Simulation summary

## AgPO₃ (C2/m, #12), constrained to the AgAsO₃ lattice
DFT-HSE06 results
theoretical direct band gap: 2.236 eV